| Formula | System | Functional | Remark | Result |
|---|---|---|---|---|
| amorphous Ga-Zn-O with Ga:Zn = 1:1 | O atom (neighbours Ga at 1.83 Å (which has 4 O), Ga at 1.94 Å (5 O), Ga at 2.00 Å (5 O)), melt-quench model no. 1, without defects, 1 eV smearing, energy calibration from the experimental ZnO peak position | r2SCAN with a full core hole | such values missed their lab check; a learned potential made the glass | onset of the O K-edge absorption (where the cross-section reaches 0.25 Mb) 532.46 eV; centroid of the O K-edge absorption (over 528 to 548 eV) 539.11 eV; peak energy of the O K-edge absorption (1st of 3 peaks) 534.1 eV; peak energy of the O K-edge absorption (2nd of 3 peaks) 541.3 eV; peak energy of the O K-edge absorption (3rd of 3 peaks) 546.9 eV |
| amorphous InGaZnO$_4$ (a-InGaZnO$_4$) | O atom (of those within 4 Å) whose 1s level changes most at an O vacancy (charge +2) | LAK with a full core hole on r2SCAN geometries | such values missed their lab check; a learned potential made the glass; some sites include a lasting rearrangement of the glass | onset of the O K-edge absorption (where the cross-section reaches 0.25 Mb, with 1 eV broadening, calibrated to ZnO's measured peak, mean over 71 sites) 531.80 eV; onset of the O K-edge absorption (where the cross-section reaches 0.25 Mb, with 1 eV broadening, calibrated to ZnO's measured peak, lowest of 71 sites) 530.73 eV; onset of the O K-edge absorption (where the cross-section reaches 0.25 Mb, with 1 eV broadening, calibrated to ZnO's measured peak, highest of 71 sites) 532.83 eV; scatter (1σ) of the onset of the O K-edge absorption (over 71 sites) 0.45 eV; onset of the O K-edge absorption (where the cross-section reaches 0.25 Mb, with 1 eV broadening, calibrated to ZnO's measured peak, mean over the 5 sites where it's bonded to 2 In and 1 Ga) 531.32 eV |
| amorphous In-Zn-O with In:Zn = 5:1 | O atom (neighbours In at 2.19 Å (which has 5 O), In at 2.22 Å (5 O), In at 2.23 Å (5 O), In at 2.44 Å (6 O)), melt-quench model no. 4, without defects, 1 eV smearing, energy calibration from the experimental ZnO peak position | LAK with a full core hole on r2SCAN geometries | such values missed their lab check; a learned potential made the glass | onset of the O K-edge absorption (where the cross-section reaches 0.25 Mb) 531.50 eV; centroid of the O K-edge absorption (over 528 to 548 eV) 537.73 eV; peak energy of the O K-edge absorption (the only peak) 534.0 eV |
| amorphous InGaZnO_x (In/Ga/Zn molar ratio 2/3/1) | O atom (neighbours Ga at 1.85 Å (which has 4 O), Zn at 1.98 Å (5 O), In at 2.07 Å (4 O)), melt-quench model no. 2, without defects, 1 eV smearing, energy calibration from the experimental ZnO peak position | LAK with a full core hole on r2SCAN geometries | such values missed their lab check; a learned potential made the glass | onset of the O K-edge absorption (where the cross-section reaches 0.25 Mb) 532.19 eV; centroid of the O K-edge absorption (over 528 to 548 eV) 538.31 eV; peak energy of the O K-edge absorption (1st of 3 peaks) 533.8 eV; peak energy of the O K-edge absorption (2nd of 3 peaks) 537.6 eV; peak energy of the O K-edge absorption (3rd of 3 peaks) 542.1 eV |
| amorphous Ga-Zn-O with Ga:Zn = 1:2 | O atom (neighbours Zn at 1.81 Å (which has 3 O), Ga at 1.86 Å (4 O), Zn at 1.99 Å (4 O); 2.44 Å from the defect) at an O vacancy (charge +2; the missing O was bonded to 1 Ga and 3 Zn; nearest metals Ga at 2.1 Å, Zn at 2.4 Å, Zn at 2.4 Å, Zn at 2.6 Å and Zn at 3.3 Å), 1 eV broadening applied, energy calibrant: measured ZnO peak | r2SCAN with a full core hole | such values missed their lab check; a learned potential made the glass; includes a lasting rearrangement of the glass | onset of the O K-edge absorption (where the cross-section reaches 0.25 Mb) 531.68 eV; centroid of the O K-edge absorption (over 528 to 548 eV) 538.59 eV; peak energy of the O K-edge absorption (1st of 3 peaks) 535.6 eV; peak energy of the O K-edge absorption (2nd of 3 peaks) 544.5 eV; peak energy of the O K-edge absorption (3rd of 3 peaks) 546.9 eV |
| amorphous InGaZnO_x (In/Ga/Zn molar ratio 5/1/3) | O atom (neighbours Ga at 1.82 Å (which has 4 O), Zn at 1.94 Å (4 O), Zn at 2.10 Å (5 O)), melt-quench model no. 5, without defects, 1 eV smearing, energy calibration from the experimental ZnO peak position | r2SCAN with a full core hole | such values missed their lab check; a learned potential made the glass | onset of the O K-edge absorption (where the cross-section reaches 0.25 Mb) 531.66 eV; centroid of the O K-edge absorption (over 528 to 548 eV) 538.27 eV; peak energy of the O K-edge absorption (1st of 2 peaks) 535.0 eV; peak energy of the O K-edge absorption (2nd of 2 peaks) 537.5 eV |
| amorphous InGaZnO_x (In/Ga/Zn molar ratio 4/1/1) | O atom (neighbours Zn at 2.05 Å (which has 4 O), In at 2.15 Å (5 O), In at 2.16 Å (6 O), In at 2.41 Å (6 O); 2.56 Å from the defect) at an O vacancy (charge +2; the missing O was bonded to 3 In and 2 Zn; nearest metals In at 2.3 Å, Zn at 2.5 Å, In at 2.5 Å, Zn at 2.5 Å and In at 2.6 Å), 1 eV broadening applied, energy calibrant: measured ZnO peak | r2SCAN with half a core hole | such values missed their lab check; a learned potential made the glass; includes a lasting rearrangement of the glass | onset of the O K-edge absorption (where the cross-section reaches 0.25 Mb) 531.13 eV; centroid of the O K-edge absorption (over 528 to 548 eV) 537.98 eV; peak energy of the O K-edge absorption (1st of 2 peaks) 534.6 eV; peak energy of the O K-edge absorption (2nd of 2 peaks) 538.1 eV |
| amorphous In-Ga-O with In:Ga = 1:5 | O atom (neighbours Ga at 1.84 Å (which has 4 O), In at 2.13 Å (5 O), In at 2.18 Å (6 O); 2.51 Å from the defect) at an O vacancy (charge 0; the missing O was bonded to 1 In and 2 Ga; nearest metals Ga at 1.5 Å, Ga at 1.7 Å, In at 2.2 Å, Ga at 3.5 Å and Ga at 3.6 Å), 1 eV broadening applied, energy calibrant: measured ZnO peak | LAK with a full core hole on r2SCAN geometries | such values missed their lab check; a learned potential made the glass | onset of the O K-edge absorption (where the cross-section reaches 0.25 Mb) 531.81 eV; centroid of the O K-edge absorption (over 528 to 548 eV) 538.15 eV; peak energy of the O K-edge absorption (1st of 3 peaks) 533.6 eV; peak energy of the O K-edge absorption (2nd of 3 peaks) 535.6 eV; peak energy of the O K-edge absorption (3rd of 3 peaks) 539.4 eV |
| amorphous In-Ga-Zn oxide (In:Ga:Zn = 3:2:1) | O atom (neighbours Ga at 1.84 Å (which has 4 O), Ga at 1.92 Å (5 O), In at 2.08 Å (6 O)), defect-free, quenched sample 3, 1 eV broadening, energy scale calibrated to ZnO's measured peak | r2SCAN with half a core hole | such values missed their lab check; a learned potential made the glass | onset of the O K-edge absorption (where the cross-section reaches 0.25 Mb) 532.20 eV; centroid of the O K-edge absorption (over 528 to 548 eV) 539.22 eV; peak energy of the O K-edge absorption (1st of 3 peaks) 534.0 eV; peak energy of the O K-edge absorption (2nd of 3 peaks) 538.3 eV; peak energy of the O K-edge absorption (3rd of 3 peaks) 542.1 eV |
| amorphous Ga-Zn-O with Ga:Zn = 2:1 | O atom (neighbours Ga at 1.83 Å (which has 4 O), Ga at 1.91 Å (4 O), Zn at 1.93 Å (4 O)), melt-quench model no. 2, without defects, 1 eV smearing, energy calibration from the experimental ZnO peak position | r2SCAN with a full core hole | such values missed their lab check; a learned potential made the glass | onset of the O K-edge absorption (where the cross-section reaches 0.25 Mb) 532.54 eV; centroid of the O K-edge absorption (over 528 to 548 eV) 538.58 eV; peak energy of the O K-edge absorption (1st of 3 peaks) 535.2 eV; peak energy of the O K-edge absorption (2nd of 3 peaks) 537.9 eV; peak energy of the O K-edge absorption (3rd of 3 peaks) 540.5 eV |
| amorphous Ga$_2$O$_3$ (a-Ga$_2$O$_3$) | O atom (neighbours Ga at 1.83 Å (which has 4 O), Ga at 1.92 Å (4 O), Ga at 1.98 Å (5 O); 1.82 Å from the defect) at an O vacancy (charge +2; the missing O was bonded to 3 Ga; nearest metals Ga at 2.0 Å, Ga at 2.2 Å, Ga at 2.6 Å, Ga at 3.1 Å and Ga at 3.4 Å), 1 eV broadening applied, energy calibrant: measured ZnO peak | r2SCAN with a full core hole | such values missed their lab check; a learned potential made the glass | onset of the O K-edge absorption (where the cross-section reaches 0.25 Mb) 532.60 eV; centroid of the O K-edge absorption (over 528 to 548 eV) 538.76 eV; peak energy of the O K-edge absorption (1st of 3 peaks) 534.1 eV; peak energy of the O K-edge absorption (2nd of 3 peaks) 538.9 eV; peak energy of the O K-edge absorption (3rd of 3 peaks) 545.8 eV |